Computed values

Compound & Symmetry & System & Functional & Remark & Result & lab value \\
\hline
S & C2/c & -0.75% biaxial strain in the (100) plane & HSE06+D3 & - & computed band gap 3.23 eV & unstrained S (Fddd): band gap = 2.5 eV \\
ordered Mg$_{0.4}$Cd$_{0.6}$S & I-4m2 & on the lattice of Mg2Cd3Se5 & DFT (r2SCAN) & - & shear modulus (Hill average) 20.28 GPa; Young's modulus (Hill average) 50.19 GPa; elastic constant C11 63.58 GPa; elastic constant C12 9.34 GPa; elastic constant C13 23.11 GPa & - \\
Mn5B2 & C2/c & - & PBEsol+DMFT & - & largest lasting moment of a d shell in the paramagnet 0.852 μB; largest instantaneous moment of a d shell 2.167 μB; mass enhancement of the quasiparticles 1.810 & - \\
BaZr$_{4}$O$_{9}$ & Pmmn & - & rigid-ion Morse (force field) & without LO-TO splitting & top optical phonon 995 cm⁻¹ & - \\
BeO & Fm-3m & - & DFT (LDA) & - & shear modulus (Hill average) 182.8 GPa; Young's modulus (Hill average) 447.6 GPa; elastic constant C11 369.9 GPa; elastic constant C12 221.1 GPa; elastic constant C44 328.4 GPa & BeO (bromellite, P63mc): shear modulus = 161.8 GPa (ultrasonic); BeO (α, P63mc): Young's modulus = 386 GPa (99.5% BeO ceramic) \\
CaLaIrZn & Amm2 & -0.75% uniaxial strain along [001] & DFT (r2SCAN) & - & volume 24.5 Å³ per atom & - \\
Rh3Ni3Ru2Al8 & P4mm & - & DFT (PBEsol) & - & bulk modulus 199 GPa & - \\
TiAlMo$_{12}$ & P2/m & at 3 GPa & DFT (r2SCAN) & - & density of states within about 0.4 eV of the Fermi level 0.590 states/eV per atom & - \\